First-principles data

- low-density amorphous structure of InGaZnO4 at 5.53 grams per cubic centimetre, O atom (neighbours Ga at 1.85 Å (which has 3 O), Zn at 2.04 Å (5 O), Zn at 2.06 Å (4 O), Zn at 2.09 Å (4 O); 2.77 Å from the defect) at an O vacancy (charge +1; the missing O was bonded to 2 In and 1 Ga; nearest metals Ga at 1.9 Å, In at 1.9 Å, In at 2.5 Å, Zn at 3.2 Å and In at 3.5 Å): DFT-r2SCAN (remark: not checked against measurements; a learned potential made the glass; this form is never the stable one in HSE06) ¹⁷O a_iso -53.4 MHz, smallest-magnitude ¹⁷O A-tensor principal component -40.0 MHz, principal ¹⁷O hyperfine coupling constant of intermediate magnitude -40.3 MHz, ¹⁷O hyperfine coupling A_zz (largest-magnitude principal value) -80.1 MHz